DFT results

With r2SCAN+rVV10, we obtain for a (110)-oriented surface of AsCa2MgP in Cmc21 (12.2 Å film) a surface energy of 1.3 J/m². With DFT (PBEsol), we obtain for a (101)-oriented surface of AlMo2Ti3 in P4/mmm (12.1 Å film) a surface energy of 2.6 J/m².